Simulation summary

| Compound | Space group | Method | Energy of mixing from Ca5ZnO6 and Ca5CdO6 in the P2/m structure [meV/atom] |
|---|---|---|---|
| Ca10ZnCdO12 | C2/m | DFT (PBE) | 1.617 |